Calculated properties

Q: What does optB88-vdW give for B1 CaO?
A: The formation energy from the elements is -3.45 eV per atom.
Experiment gives CaO (Fm-3m) a formation enthalpy of -151.7 kcal/mol (rock salt).

Q: What does DFT-PBEsol give for ScGaAl2N4 (Cm)?
A: The formation energy from the elements is -1.27 eV per atom.

Q: What does RPBE give for InGaP2 (R-3m) (remark: doubtful: it includes the strain energy of another functional's geometry)?
A: The formation energy from the elements is 0.04 eV per atom.

Q: What does DFT-PBE give for Pb2Si4CGe5 (#156)?
A: The formation energy from the elements is 0.43 eV per atom.

Q: What does DFT-PBE give for Co20Al3C6 (#225)?
A: The formation energy from the elements is -0.03 eV per atom.

Task: estimate the DFT-PBEsol result for Co2Pd2Mn (#160).
Answer: formation energy from the elements 0.11 eV per atom

Task: estimate the DFT-PBEsol result for LaNi2As2 (I4/mmm).
Answer: formation energy from the elements -0.87 eV per atom

Q: What does optB86b-vdW give for PtPdSn2 (P-3m1)?
A: The formation energy from the elements is -0.57 eV per atom.

Q: What does PBE+U give for Ca3MnPtO6 (#167)?
A: The formation energy from the elements is -2.50 eV per atom.

Task: estimate the SevenNet-l3i5 (machine-learned potential) result for TaO2 (#205).
Answer: formation energy from the elements -2.35 eV per atom

Task: estimate the MACE-MPA-0 (machine-learned potential) result for clinopyroxene MgGeO3 (#15).
Answer: formation energy from the elements -2.31 eV per atom
Measurements on MgGeO3 (phase not stated) find a formation enthalpy of -1208.3 kJ/mol (298 K).

Q: What does PET-OMat-S (machine-learned potential) give for B4SbAs2P (#111)?
A: The formation energy from the elements is 0.07 eV per atom.

Q: What does PBE+U give for Zn2Ta2VO8 (#15)?
A: The formation energy from the elements is -2.70 eV per atom.

Task: estimate the MACE-MPA-0 (machine-learned potential) result for TiPt2Pd (#99).
Answer: formation energy from the elements -0.50 eV per atom

Q: What does MACE-MPA-0 (machine-learned potential) give for a two-dimensional (2D) nanosheet of CuC2N2Te2?
A: The formation energy from the elements is 0.35 eV per atom.

Q: What does TPSS give for ScPb2TaO6 (Amm2)?
A: The formation energy from the elements is -2.42 eV per atom.

Q: What does PW91 give for Sr2GaAl2Ge (Pmm2) (remark: doubtful: it includes the strain energy of another functional's geometry)?
A: The formation energy from the elements is -0.53 eV per atom.

Task: estimate the rev-vdW-DF2 result for Ta2Si3C3Sn2 (#160).
Answer: formation energy from the elements 0.51 eV per atom

Task: estimate the MACE-MPA-0 (machine-learned potential) result for Bi3Sb3Te4Se2 (#156) (remark: doubtful: it includes the strain energy of another functional's geometry).
Answer: formation energy from the elements -0.18 eV per atom

Task: estimate the PBE+U result for V4AuO10 (C2/m).
Answer: formation energy from the elements -2.05 eV per atom

Task: estimate the DFT (r2SCAN) result for SiGe2 (#156).
Answer: formation energy from the elements 0.02 eV per atom

Task: estimate the DFT-PBE result for TlBiOSe (#12).
Answer: formation energy from the elements -0.63 eV per atom

Q: What does DFT-PBEsol give for perovskite SrTaNO2 (I4/mcm)?
A: The formation energy from the elements is -2.46 eV per atom.

Task: estimate the DFT-PBE result for YBa2NbO6 (#123).
Answer: formation energy from the elements -3.02 eV per atom